DFT results

W3MoS8 [No. 44] (uniaxial strain ∥ [100]: -2%) was studied in PBE+D3(BJ), where its atomic volume equals 17.1 Å³ per atom. Within EAM (force field), FePtNi4 [P3m1] (-1% biaxial strain in the (0001) plane) is found to have an atomic volume of 11.4 Å³ per atom.